{"compound": "a-TiO2 with an OH site density of 4.1 sites/nm²", "system": "reaction O-H* + MoCl5 → O-MoCl4* + HCl at a full inhibitor layer of butylphosphonic acid (bound by BuPO3H2 + OH* → PC4H10O3* + H2O; 3.4 per nm²), at a gas pressure of 10 Pa, in a 1.46 nm² simulation cell", "method": "transition-state theory on rev-vdW-DF2//r2SCAN+rVV10", "remark": "not checked against measurements; from a constrained structure, not a true saddle; one patch of a glass that a learned potential made; the final products' energy is unknown; with estimated vibrations", "log10 of the net rate per site in s⁻¹ at 250 °C, ignoring competing reactions": -23.0, "log10 of the net rate per site in s⁻¹ at 400 °C, ignoring competing reactions": -18.3, "log10 of the net rate per site in s⁻¹ at 550 °C, ignoring competing reactions": -15.2}